{"formula": "diffusion of Ar along the coincidence interface between Rh(111) and Ti-terminated TiN(111)", "case": "16:13 coincidence cell, rotation angle 13.9°, TiN strained by -0.4% and -0.4%", "xc": "PBEsol", "remark": "the same calculation in r2SCAN missed its lab check; an idealized interface", "ΔE_sub of Ar relative to the most stable Ar state there [eV]": 0.00, "relative energy of the substitutional Ar–vacancy pair on Rh sites, referenced to the most stable Ar state there [eV]": 0.50}